Task: estimate the ωB97M-V/C-PCM//B3LYP-D4 result for aqueous Si-O scission with NH3 as the etching species (Si(OSiH3)3-OH cluster for SiO2) (plus 3 explicit H2O, etchant conc. 1 M, proceeding associatively) (remark: this method missed its lab check).
Answer: ΔG(TS4) vs. separated reactants (Si–O cleavage, 25 °C) 102.9 kJ/mol and ΔG of the product complex vs. separated reactants (25 °C) 75.5 kJ/mol

Task: estimate the ωB97M-V/C-PCM//B3LYP-D4 result for H3PO4-mediated Si–N bond hydrolysis in SiF3–NHCH3 (SiCN cluster model) in water (plus 3 explicit H2O, etchant conc. 1 M, proceeding associatively) (remark: this method missed its lab check).
Answer: Gibbs free energy of TS4 (Si–O cleavage and H transfer) relative to the separated reactants at 25 °C -13.0 kJ/mol, ΔG_IM4 relative to the sum of the isolated reactants (adduct, T = 25 °C) -47.9 kJ/mol, Gibbs free energy at 25 °C of the fifth transition structure (breaking Si–N bond) referenced to the infinitely separated reactants -7.5 kJ/mol and ΔG of the product complex vs. separated reactants (25 °C) -65.3 kJ/mol

Task: estimate the ωB97M-V/C-PCM//B3LYP-D4 result for NH2OH (O-attack) cleavage of the Si-N bond of Si(NH2)2(OH)-NHSiH3 in water (cluster model of silicon nitride) (plus 3 explicit H2O, etchant conc. 1 M, proceeding associatively) (remark: this method missed its lab check; no saddle was found, so a constrained structure stands in for it).
Answer: Gibbs free energy of TS4 (Si–N cleavage and H transfer) relative to the separated reactants at 25 °C 63.4 kJ/mol

Task: estimate the r2SCAN-D4/SMD//B3LYP-D4 result for the acetic acid attack in water that cleaves the In–P bond of an In(OH)2(H2O)-PH2 cluster used to model InP (3 added explicit waters, c(etchant) = 1 mol/L, via initial addition of the new group to the metal) (remark: this method missed its lab check; includes the metal's uptake of water; the metal may hold too few waters).
Answer: ΔG(TS4) vs. separated reactants (In–O cleavage, 25 °C) -2.4 kJ/mol, Gibbs energy of I4 with respect to the separated reactants at 25 °C, intact-bond species with a new non-water group on the metal -15.9 kJ/mol, Gibbs free energy at 25 °C of the fifth transition structure (breaking In–P bond) referenced to the infinitely separated reactants -7.1 kJ/mol and ΔG of the product complex vs. separated reactants (25 °C) -24.9 kJ/mol

Task: estimate the ωB97M-V/SMD//B3LYP-D4 result for the cleavage of the Ge–O bond by aqueous HF2⁻ in the Ge(OH)F2-OGe(OH)3 cluster model of GeO2 (plus 3 explicit H2O, etchant conc. 1 M, proceeding associatively) (remark: this method missed its lab check).
Answer: Gibbs free energy of TS4 relative to the separated reactants (Ge-F formation, H transfer) at 25 °C -20.6 kJ/mol, ΔG_IM4 relative to the sum of the isolated reactants (adduct, T = 25 °C) -55.0 kJ/mol, ΔG (separated reactants → TS5, H transfer, T = 25 °C) -42.3 kJ/mol, Gibbs free energy of the fifth intermediate (adduct) relative to the separated reactants at 25 °C -54.5 kJ/mol and relative free energy of TS6 (Ge-O scission, 25 °C, isolated reactants = 0) -33.0 kJ/mol

Q: What does LC-ωPBE-D3(BJ)/SMD//B3LYP-D4 give for the wet-etch step in which aqueous F⁻ with NH4⁺ cleaves the Si-Si bond of SiF3-SiH3 (cluster model of Si) (associative mechanism, 3 additional explicit waters, preformed etchant complex at 1 mol/L) (remark: this method missed its lab check; in ωB97M-V/SMD it lies below a neighboring minimum, so is no barrier from that side)?
A: The G_rel of the 4th TS (2 hydrogen transfers, 25 °C, zero at separated reactants) is 52.4 kJ/mol.

Task: estimate the ωB97M-V/C-PCM//B3LYP-D4 result for the aqueous cleavage of the Si-N bond of Si(OSiH3)2(NH2)-NHSiH3 (a cluster model of silicon oxynitride) by H2F3⁻ (3 further explicit waters, etchant at 1 mol/L, associative path) (remark: this method missed its lab check).
Answer: ΔG(TS4) vs. separated reactants (Si–N cleavage, 25 °C) -20.0 kJ/mol and ΔG of the product complex vs. separated reactants (25 °C) -91.0 kJ/mol

Q: What does ωB97M-V/C-PCM//B3LYP-D4 give for the aqueous cleavage of the Si-O bond of Si(OH)3-OHf(OH)3 (a cluster model of a silicate of Hf) by H3PO4 (3 further explicit waters, etchant at 1 mol/L, associative path) (remark: this method missed its lab check; includes the metal's uptake of water; the metal may hold too few waters; forms with a further bridge, which can be much lower, were left out)?
A: The ΔG(TS4) vs. separated reactants (Si–O cleavage, 25 °C) is -12.7 kJ/mol.

Task: estimate the LC-ωPBE-D3(BJ)/SMD//B3LYP-D4 result for Si–Ge bond cleavage in SiF3-Ge(SiH3)3 (a cluster model of SiGe) by F⁻ in aqueous solution (plus 3 explicit H2O, etchant conc. 1 M, proceeding associatively) (remark: this method missed its lab check; in ωB97M-V/SMD it lies below a neighboring minimum, so is no barrier from that side).
Answer: ΔG_TS4 relative to the sum of the isolated reactants (H transfer, T = 25 °C) 4.1 kJ/mol

Q: What does r2SCAN-D4/SMD//B3LYP-D4 give for aqueous-phase rupture of the Si–O linkage by HF in zirconium silicate modeled as the cluster SiF3-OZr(OH)3 (plus 3 explicit H2O, etchant conc. 1 M, proceeding associatively) (remark: this method missed its lab check; in ωB97M-V/SMD it lies below a neighboring minimum, so is no barrier from that side; includes the metal's uptake of water; the metal may hold too few waters; forms with a further bridge, which can be much lower, were left out)?
A: The ΔG_TS4 relative to the sum of the isolated reactants (H transfer, T = 25 °C) is -55.4 kJ/mol.

Q: What does PBE0-D3(BJ)/SMD//B3LYP-D4 give for the aqueous cleavage of the Si-Si bond of SiHF-Si on an edge of a ten-atom cage cut from silicon and capped with H, as on a (100) face (a cluster model of silicon) by NH2O⁻ (3 further explicit waters, etchant at 1 mol/L, associative path) (remark: this method missed its lab check)?
A: The ΔG_TS4 relative to the sum of the isolated reactants (H transfer, T = 25 °C) is -3.2 kJ/mol and the ΔG of the product complex vs. separated reactants (25 °C) is -86.6 kJ/mol.

Task: estimate the PBE0-D3(BJ)/SMD//B3LYP-D4 result for the aqueous cleavage of the Si-Si bond of SiH2-Si on an edge of a ten-atom cage cut from silicon and capped with H, as on a (100) face (a cluster model of silicon) by NH2O⁻ (3 further explicit waters, etchant at 1 mol/L, associative path) (remark: this method missed its lab check).
Answer: ΔG_TS4 relative to the sum of the isolated reactants (H transfer, T = 25 °C) 59.2 kJ/mol and ΔG of the product complex vs. separated reactants (25 °C) -22.2 kJ/mol

Task: estimate the LC-ωPBE-D3(BJ)/SMD//B3LYP-D4 result for the aqueous cleavage of the Ge-N bond of GeF3-NHGe(OH)3 (a cluster model of the oxidised surface of a nitride of Ge) by F⁻ (3 further explicit waters, etchant at 1 mol/L, associative path) (remark: this method missed its lab check).
Answer: ΔG(TS4) vs. separated reactants (Ge–N cleavage, 25 °C) -35.0 kJ/mol and ΔG of the product complex vs. separated reactants (25 °C) -71.0 kJ/mol

Task: estimate the DLPNO-CCSD(T)/CBS//B3LYP-D4 plus ωB97M-V/SMD solvation result for Si–O bond cleavage in Si(OSiH3)F2-OSiH3 (a cluster model of SiO2) by F⁻ in aqueous solution (plus 2 explicit H2O, etchant conc. 1 M, proceeding associatively) (remark: this method missed its lab check; in ωB97M-V/SMD it lies below a neighboring minimum, so is no barrier from that side).
Answer: ΔG(TS4) vs. separated reactants (Si–O cleavage, 25 °C) 29.7 kJ/mol

Q: What does PBE0-D3(BJ)/SMD//B3LYP-D4 give for the aqueous cleavage of the Si-O bond of Si(OH)3-OSi(CH3)3 (a cluster model of a silylated oxide or low-k film) by H3PO4 (plus 3 explicit H2O, etchant conc. 1 M, proceeding associatively) (remark: this method missed its lab check)?
A: The ΔG_TS4 relative to the sum of the isolated reactants (H transfer, T = 25 °C) is 71.0 kJ/mol, the ΔG_IM4 relative to the sum of the isolated reactants (adduct, T = 25 °C) is 73.3 kJ/mol and the ΔG of the product complex vs. separated reactants (25 °C) is 19.2 kJ/mol.

Q: What does PBE0-D3(BJ)/SMD//B3LYP-D4 give for the cleavage of the Ta–O bond by aqueous HF2⁻ in the TaO(OH)2-OTaO(OH)2 cluster model of Ta2O5 (6 added explicit waters, c(etchant) = 1 mol/L, via initial addition of the new group to the metal) (remark: this method missed its lab check; no saddle was found, so a constrained structure stands in for it; includes the metal's uptake of water; the metal may hold too few waters; forms with a further bridge, which can be much lower, were left out)?
A: The ΔG(TS4) vs. separated reactants (Ta–O cleavage, 25 °C) is -82.1 kJ/mol.